Simulation summary

Mg18Ni8ZnGaSb8Te12 [Pm], (001) surface
functional: r2SCAN meta-GGA
E_ad (intact H₂, r2SCAN): -0.48 eV

KPa2P3 [P-3m1]
functional: r2SCAN meta-GGA
remark: the magnetic order is undecided
net magnetic moment μ: 0.0 μB/atom